Formula, System, Theory, Hirshfeld spin population on each cyclopentadienyl ligand, Minimum Hirshfeld spin population of an individual coordinated methyl group, Highest Hirshfeld-integrated spin density on a single methyl ligand
gaseous TiCp2Me2⁺, "doublet, cation of: bis(cyclopentadienyl)dimethyltitanium", ωB97X-D3(BJ), 0.01, 0.00, 0.78